CuS2Ti (space group R3m); DFT-r2SCAN; reflectance (450 nm): 34 %; reflectance (550 nm): 34 %; reflectance (633 nm): 40 %; reflectance (650 nm): 41 %